Simulation summary

Q: What does DFT (PBEsol) give for MgBeHg2Te4 (P3m1)?
A: The shear modulus (Hill average) is 14.70 GPa, the Young's modulus (Hill average) is 39.55 GPa, the elastic constant C11 is 59.90 GPa, the elastic constant C12 is 33.13 GPa and the elastic constant C13 is 28.64 GPa.

Q: What does rVV10 give for 1T-Sc2CCl2 (P-3m1)?
A: The elastic constant C33 is 53.68 GPa, the elastic constant C44 is 8.72 GPa and the Poisson's ratio (Hill average) is 0.270.